Computed values

YZr₂Co₃ intermetallic (No. 123) | r²SCAN | reflectance at a wavelength of 450 nm: 51 % | reflectance at a wavelength of 550 nm: 48 % | reflectance at a wavelength of 633 nm: 46 % | reflectance at a wavelength of 650 nm: 45 %
Ca₄PtAu₃ intermetallic (No. 25) | r²SCAN | reflectance at a wavelength of 450 nm: 45 % | reflectance at a wavelength of 550 nm: 44 % | reflectance at a wavelength of 633 nm: 42 % | reflectance at a wavelength of 650 nm: 42 %
RbCH₄ (No. 62) | r2SCAN+rVV10 | reflectance at a wavelength of 450 nm: 16 % | reflectance at a wavelength of 550 nm: 65 % | reflectance at a wavelength of 633 nm: 81 % | reflectance at a wavelength of 650 nm: 82 %
La₂NiAu intermetallic (No. 11) | r²SCAN | reflectance at a wavelength of 450 nm: 53 % | reflectance at a wavelength of 550 nm: 53 % | reflectance at a wavelength of 633 nm: 57 % | reflectance at a wavelength of 650 nm: 57 %
PdZn11In (C2/m) | r²SCAN | reflectance at a wavelength of 450 nm: 80 % | reflectance at a wavelength of 550 nm: 80 % | reflectance at a wavelength of 633 nm: 79 % | reflectance at a wavelength of 650 nm: 79 %
Na₂HgIn₃ intermetallic (No. 25) | r²SCAN | reflectance at a wavelength of 450 nm: 63 % | reflectance at a wavelength of 550 nm: 80 % | reflectance at a wavelength of 633 nm: 81 % | reflectance at a wavelength of 650 nm: 82 %
HfIrGa₂ intermetallic (No. 63) | r²SCAN | reflectance at a wavelength of 450 nm: 47 % | reflectance at a wavelength of 550 nm: 50 % | reflectance at a wavelength of 633 nm: 56 % | reflectance at a wavelength of 650 nm: 57 %
yttrium gallium carbide (Y₃GaC) (No. 74) | r²SCAN | reflectance at a wavelength of 450 nm: 48 % | reflectance at a wavelength of 550 nm: 41 % | reflectance at a wavelength of 633 nm: 47 % | reflectance at a wavelength of 650 nm: 48 %
Ca6Pd5Pt (Cmmm) | r²SCAN | reflectance at a wavelength of 450 nm: 49 % | reflectance at a wavelength of 550 nm: 67 % | reflectance at a wavelength of 633 nm: 73 % | reflectance at a wavelength of 650 nm: 74 %
lanthanum palladium germanide (LaPd₃Ge) (No. 63) | r²SCAN | reflectance at a wavelength of 450 nm: 50 % | reflectance at a wavelength of 550 nm: 46 % | reflectance at a wavelength of 633 nm: 52 % | reflectance at a wavelength of 650 nm: 53 %
La2Rh4AuSb3 (P-4m2) | r²SCAN | reflectance at a wavelength of 450 nm: 47 % | reflectance at a wavelength of 550 nm: 49 % | reflectance at a wavelength of 633 nm: 46 % | reflectance at a wavelength of 650 nm: 47 %
lutetium iridium germanide (Lu₃Ir₂Ge₃) (No. 63) | r²SCAN | reflectance at a wavelength of 450 nm: 41 % | reflectance at a wavelength of 550 nm: 41 % | reflectance at a wavelength of 633 nm: 48 % | reflectance at a wavelength of 650 nm: 48 %
Ag₆Au₅Ga intermetallic (No. 12) | r²SCAN | reflectance at a wavelength of 450 nm: 50 % | reflectance at a wavelength of 550 nm: 82 % | reflectance at a wavelength of 633 nm: 88 % | reflectance at a wavelength of 650 nm: 89 %
Pd₉CuBi₂ intermetallic (No. 123) | r²SCAN | reflectance at a wavelength of 450 nm: 64 % | reflectance at a wavelength of 550 nm: 66 % | reflectance at a wavelength of 633 nm: 66 % | reflectance at a wavelength of 650 nm: 66 %
filled skutterudite LaOs4P12 (Im-3) | r²SCAN | reflectance at a wavelength of 450 nm: 45 % | reflectance at a wavelength of 550 nm: 43 % | reflectance at a wavelength of 633 nm: 43 % | reflectance at a wavelength of 650 nm: 42 %
Ca₅Ga intermetallic (No. 123) | r²SCAN | reflectance at a wavelength of 450 nm: 53 % | reflectance at a wavelength of 550 nm: 69 % | reflectance at a wavelength of 633 nm: 74 % | reflectance at a wavelength of 650 nm: 74 %
CaRh₄Zn₈ intermetallic (No. 139) | r²SCAN | reflectance at a wavelength of 450 nm: 43 % | reflectance at a wavelength of 550 nm: 47 % | reflectance at a wavelength of 633 nm: 54 % | reflectance at a wavelength of 650 nm: 55 %
palladium copper arsenide (Pd₄Cu₃As₂) (No. 164) | r²SCAN | reflectance at a wavelength of 450 nm: 47 % | reflectance at a wavelength of 550 nm: 51 % | reflectance at a wavelength of 633 nm: 51 % | reflectance at a wavelength of 650 nm: 53 %
Hf4NiAs (I422) | r²SCAN | reflectance at a wavelength of 450 nm: 48 % | reflectance at a wavelength of 550 nm: 48 % | reflectance at a wavelength of 633 nm: 53 % | reflectance at a wavelength of 650 nm: 53 %
Au₂InBi₂ intermetallic (No. 194) | r2SCAN+rVV10 | reflectance at a wavelength of 450 nm: 64 % | reflectance at a wavelength of 550 nm: 67 % | reflectance at a wavelength of 633 nm: 71 % | reflectance at a wavelength of 650 nm: 72 %
SrPd2 (P63/mmc) | r²SCAN | reflectance at a wavelength of 450 nm: 50 % | reflectance at a wavelength of 550 nm: 52 % | reflectance at a wavelength of 633 nm: 52 % | reflectance at a wavelength of 650 nm: 52 %
Zr₆ON (No. 163) | r²SCAN | reflectance at a wavelength of 450 nm: 51 % | reflectance at a wavelength of 550 nm: 51 % | reflectance at a wavelength of 633 nm: 53 % | reflectance at a wavelength of 650 nm: 53 %
CaY₃Zn₄ intermetallic (No. 123) | r²SCAN | reflectance at a wavelength of 450 nm: 50 % | reflectance at a wavelength of 550 nm: 49 % | reflectance at a wavelength of 633 nm: 49 % | reflectance at a wavelength of 650 nm: 49 %
La₆CoRhIr₂ intermetallic (No. 146) | r²SCAN | reflectance at a wavelength of 450 nm: 49 % | reflectance at a wavelength of 550 nm: 48 % | reflectance at a wavelength of 633 nm: 49 % | reflectance at a wavelength of 650 nm: 50 %
Pd2PtAgAu4 (P4/mmm) | r²SCAN | reflectance at a wavelength of 450 nm: 50 % | reflectance at a wavelength of 550 nm: 56 % | reflectance at a wavelength of 633 nm: 63 % | reflectance at a wavelength of 650 nm: 64 %
ZnGa₇Al₄ intermetallic (No. 2) | r²SCAN | reflectance at a wavelength of 450 nm: 94 % | reflectance at a wavelength of 550 nm: 93 % | reflectance at a wavelength of 633 nm: 93 % | reflectance at a wavelength of 650 nm: 93 %
ScTiIr₂ intermetallic (No. 123) | r²SCAN | reflectance at a wavelength of 450 nm: 47 % | reflectance at a wavelength of 550 nm: 46 % | reflectance at a wavelength of 633 nm: 50 % | reflectance at a wavelength of 650 nm: 50 %
CaGaGe (P63/mmc) | r²SCAN | reflectance at a wavelength of 450 nm: 50 % | reflectance at a wavelength of 550 nm: 50 % | reflectance at a wavelength of 633 nm: 54 % | reflectance at a wavelength of 650 nm: 54 %
potassium lithium copper arsenide (KLi₂Cu₂As₂) (No. 166) | r²SCAN | reflectance at a wavelength of 450 nm: 25 % | reflectance at a wavelength of 550 nm: 27 % | reflectance at a wavelength of 633 nm: 23 % | reflectance at a wavelength of 650 nm: 20 %
V₃Fe intermetallic (No. 123) | r²SCAN | reflectance at a wavelength of 450 nm: 55 % | reflectance at a wavelength of 550 nm: 55 % | reflectance at a wavelength of 633 nm: 59 % | reflectance at a wavelength of 650 nm: 60 %
MnNi3 (C2/m) | r²SCAN | reflectance at a wavelength of 450 nm: 54 % | reflectance at a wavelength of 550 nm: 58 % | reflectance at a wavelength of 633 nm: 60 % | reflectance at a wavelength of 650 nm: 61 %
Pd5PtCu2 (Pbam) | r²SCAN | reflectance at a wavelength of 450 nm: 65 % | reflectance at a wavelength of 550 nm: 69 % | reflectance at a wavelength of 633 nm: 71 % | reflectance at a wavelength of 650 nm: 72 %